alpha-quartz GeO2 (space group P3121), Al on Ge's site, charge 0, spin 1/2, about C1 symmetry, nucleus: Ge with 4 O at 1.72 to 1.82 Å, 1.82 Å from the atom with the most spin / PBEsol on HSE06 geometries (remark: HSE06, which gave the structure, may spread the hole too far) / ⁷³Ge quadrupolar coupling constant -25.4 MHz / net spin within the atom's Voronoi cell -0.005 electrons